harmonic transition-state theory on RPBE//rev-vdW-DF2 gives the reaction ZrCp2* → Zr(Cp)* + (Cp)* on Al-terminated D023-ZrAl3(110) (remark: the saddle is mainly another motion than the bond's breaking) a log10 of the forward rate constant in s⁻¹ at 200 °C of 12.6, a log10 of the forward rate constant in s⁻¹ at 300 °C of 12.7, a log10 of the forward rate constant in s⁻¹ at 400 °C of 12.7 and a log10 of the reverse rate coefficient in s⁻¹ per surface site at 300 °C, for unit coverages of the reacting species of 5.3.

harmonic transition-state theory on rev-vdW-DF2 predicts that Al(CH$_3$)$_2$Cl* + NiCl$_2$* -> Al(CH$_3$)$_2$Cl$_2$* + NiCl* on Al-terminated NiAl (100) (remark: this method missed its lab check on barriers; only an estimate, as no saddle converged; further bonds break past the saddle) has a log10 k$_{fwd}$ (s⁻¹ per site, unit coverages) at 200 °C of 9.7, a log10 k$_{fwd}$ (s⁻¹ per site, unit coverages) at 300 °C of 10.2, a log10 k$_{fwd}$ (s⁻¹ per site, unit coverages) at 400 °C of 10.6 and a log10 of the reverse rate coefficient in s⁻¹ per surface site at 300 °C, for unit coverages of the reacting species of 12.7.

harmonic transition-state theory on rev-vdW-DF2 gives the reaction ScI3* → ScI2* + I* on Al/Sc-terminated Al3Sc(111) precovered with 3.4 CH3CH(CH2)CH3 per nm² (1.16 nm² cell) (remark: this method missed its lab check on clean surfaces' barriers; the layer rearranges into a higher form than its reference, and a lower one may exist; the barrier may be too high, as the path starts above the reactants' lowest state; the saddle has no imaginary mode on a rigid slab; may be too fast, as any rise to the separated fragments isn't counted) a log10 of the forward rate constant in s⁻¹ at 200 °C of 8.4, a log10 of the forward rate constant in s⁻¹ at 300 °C of 9.0 and a log10 of the forward rate constant in s⁻¹ at 400 °C of 9.5.

harmonic transition-state theory on rev-vdW-DF2 predicts that the reaction Ni(CH3N(CH3)CH2CHN(CH3)CH3)* → Ni* + CH3N(CH3)CH2CHN(CH3)CH3* on Ni/Si-terminated NiSi(010) (axes b < a < c) (remark: this method missed its lab check on barriers) has a log10 of the forward rate constant in s⁻¹ at 200 °C of 5.2, a log10 of the forward rate constant in s⁻¹ at 300 °C of 6.9, a log10 of the forward rate constant in s⁻¹ at 400 °C of 8.0 and a log10 of the reverse rate coefficient in s⁻¹ per surface site at 300 °C, for unit coverages of the reacting species of 7.4.